Ag3Sr2 (#71) by optB86b-vdW (remark: doubtful: it includes the strain energy of another functional's geometry) => formation energy from the elements -0.28 eV per atom
TaGe2 (Fddd) by PET-MAD-S 1.6 (machine-learned potential) => lowest zone-centre optic mode frequency (negative when imaginary) 89.16 cm-1
AgBHg2Se4 (#82), +1.6% biaxial strain in the (001) plane, other dimensions held by PBEsol => calculated band gap Eg 0.00 eV
C3Ta2Ti (#129) by PET-OMat-S (machine-learned potential) => volume 10.9 Å^3/atom
TiIrCoAl (F-43m), at 8 GPa by r2SCAN+rVV10 => volume 12.9 Å^3/atom
PbSi9 (#44) by PET-OMAD-S (machine-learned potential) => bulk modulus 78 GPa
CuRh2Sc (#123) by PET-OMat-S (machine-learned potential) => C44 77.83 GPa, νH 0.337, speed of sound (longitudinal, polycrystalline) 5.049 km/s, aggregate shear-wave velocity VS 2.501 km/s, Debye temperature from elastic constants 341.0 K
Br2Cs2ORb2 (#139) by r2SCAN => static εr 7.8
AlRu3Ta4 (#123) by PET-OMAD-S (machine-learned potential) (remark: without LO-TO splitting) => highest Γ-point phonon frequency 290 cm-1
Co3Si (#225) by HISS (remark: without LO-TO splitting) => highest Γ-point phonon frequency 317 cm-1
Hg3MgO4 (#215) by r2SCAN => volume 16.0 Å^3/atom
Al2AuNi (#156) by r2SCAN => DOS within ~0.2 eV of EF 0.403 states/eV per atom, average band velocity magnitude at EF 6.256 10⁵ m/s, isotropically averaged Drude plasma energy 6.359 eV, intraband plasma energy for polarisation parallel to the basal plane 6.150 eV, unscreened plasma frequency along c 6.756 eV, direction-averaged ρλ 10.03 10⁻¹⁶ Ω m²